Calculated properties

We ran r2SCAN meta-GGA on monoclinic Sr2O(SO4) (space group C2/m) and found that its energy of formation is -2.48 eV/atom.
When monoclinic Rb3Tb2YO6 (space group C2/m) is calculated with HSE06 hybrid DFT (remark: 4f levels left out), the computed band gap is 5.08 eV.
We ran r2SCAN meta-GGA on AgCrO4 (space group P21/c) and found that its computed least direct gap is 1.15 eV.
When orthorhombic SmSBr (space group Pmmn) is calculated with r2SCAN+rVV10 (remark: 4f levels left out), the computed band gap is 3.09 eV.